Simulation summary

1. wurtzite GaN, Mn at the Ga position (MnGa), net spin moment: 3 μB for charge +1, 4 μB for charge 0: r2SCAN (remark: such barriers missed their lab check, and real ones can be far lower) E$_b$ (Marcus), electron capture, q = +1 0.40 eV, Marcus activation energy for hole capture by the defect in charge state 0 0.02 eV
2. monoclinic HfO$_2$ (P2$_1$/c), Na at the Hf position (NaHf), M$_{tot}$ = 1 μ_B at q = 0, M$_{tot}$ = 0 μ_B at q = -1, metastable state at q = -1: DD-r²SCAN (remark: one vibration describes it poorly; such barriers missed their lab check, and real ones can be far lower) E$_b$ (Marcus), electron capture, q = 0 1.29 eV
3. 4H-SiC (P63mc), Sc on Si's site, on the quasi-cubic site of Si, net spin 1 μB at charge 0 and 0 μB at charge -1: HISS (remark: such barriers missed their lab check, and real ones can be far lower) Marcus activation energy for hole capture by the defect in charge state -1 0.02 eV
4. c-Si, complex formed by Al on a lattice site and Au on a lattice site (AlSi–AuSi), net spin moment: 1 μB for charge +1, 2 μB for charge 0: HISS (remark: the spin is unsure; the carrier changes its orbital on the way; such barriers missed their lab check, and real ones can be far lower) Marcus activation energy for hole capture by the defect in charge state 0 0.02 eV
5. beta-Si$_3$N$_4$, As at the N position (AsN), at the N site with 3 Si neighbors (average distance 1.74 Å), spin moment 1 μB in the +1 charge state and 0 μB in the 0 charge state, with the +1 charge state in a metastable structure: DD-r²SCAN (remark: one charge is never the lowest (negative U); such barriers missed their lab check, and real ones can be far lower) Marcus activation energy for hole capture by the defect in charge state 0 0.00 eV
6. quartz (SiO$_2$) (P3$_2$21), Pd at the Si position (PdSi), M$_{tot}$ = 1 μ_B at q = -1, M$_{tot}$ = 0 μ_B at q = -2, metastable state at q = -2: r2SCAN (remark: a lower electronic state was found; other motions may carry the capture; one vibration describes it poorly; a lower state was found; such barriers missed their lab check, and real ones can be far lower) E$_b$ (Marcus), electron capture, q = -1 0.14 eV
7. ZnGaInO$_4$ (P2/m), O self-interstitial (O$_{i}$), no cation disorder, net spin moment per supercell 1 μB in charge state +1 and 0 μB in charge state 0: HSE06 (remark: from an extrapolated curve; such barriers missed their lab check, and real ones can be far lower) E$_b$ (Marcus), electron capture, q = +1 0.15 eV, classical hole capture barrier at charge 0 from the configuration coordinate diagram 0.05 eV, Marcus activation energy for hole capture by the defect in charge state 0 0.06 eV